Simulation summary

With r²SCAN, we obtain for ZrPd2Cu (space group I4/mmm, #139) a compression modulus of 172 GPa.